Simulation summary

r2SCAN+rVV10, with independent particles run on SrRhBi (Pnma) finished: film's extinction coefficient k at 365 nm = 1.71, film's refractive index n at 365 nm = 2.59
r2SCAN, with independent particles run on monoclinic Cr3Se4 finished: film's extinction coefficient k at 365 nm = 1.44, film's refractive index n at 365 nm = 2.88
r2SCAN, with independent particles run on body-centered tetragonal In finished: film's extinction coefficient k at 365 nm = 3.84, film's refractive index n at 365 nm = 0.42
r2SCAN+U with the gap of HSE06, with independent particles run on Ag2V2O7 (C2/c) finished: film's extinction coefficient k at 365 nm = 0.32, film's refractive index n at 365 nm = 2.10
r2SCAN with the gap of HSE06, with independent particles run on zinc-blende BAs finished: film's extinction coefficient k at 365 nm = 0.00, film's refractive index n at 365 nm = 3.41
r2SCAN, with independent particles run on BaPt2 (Fd-3m) finished: film's extinction coefficient k at 365 nm = 2.09, film's refractive index n at 365 nm = 2.59
r2SCAN, with independent particles run on Nd2Rh3Pb5 (Cmc2_1) finished: film's extinction coefficient k at 365 nm = 2.63, film's refractive index n at 365 nm = 2.64
r2SCAN with the gap of HSE06, with independent particles run on KPaO3 (Pm-3m) finished: film's extinction coefficient k at 365 nm = 0.00, film's refractive index n at 365 nm = 2.01
r2SCAN, with independent particles run on Ti4TaC4 (I4/m) finished: film's extinction coefficient k at 365 nm = 2.20, film's refractive index n at 365 nm = 2.88
r2SCAN, with independent particles run on Re7B3 (P6_3mc) finished: film's extinction coefficient k at 365 nm = 3.01, film's refractive index n at 365 nm = 3.34
r2SCAN with the gap of HSE06, with independent particles run on CuPdO2 (Pmna) finished: film's extinction coefficient k at 365 nm = 1.06, film's refractive index n at 365 nm = 3.52
r2SCAN, with independent particles run on Ti2AlC MAX phase (P6_3/mmc) finished: film's extinction coefficient k at 365 nm = 2.21, film's refractive index n at 365 nm = 2.89
r2SCAN, with independent particles run on Ti6Ir7Ga16 (Fm-3m) finished: film's extinction coefficient k at 365 nm = 2.03, film's refractive index n at 365 nm = 2.37
r2SCAN with the gap of HSE06, with independent particles run on Ag2TeO3 (P2_1/c) finished: film's extinction coefficient k at 365 nm = 0.01, film's refractive index n at 365 nm = 2.59
r2SCAN, with independent particles run on Ti3Ni2In (P4/mmm) finished: film's extinction coefficient k at 365 nm = 2.84, film's refractive index n at 365 nm = 2.92
r2SCAN, with independent particles run on BiSc5Se4 (Immm) finished: film's extinction coefficient k at 365 nm = 1.32, film's refractive index n at 365 nm = 2.30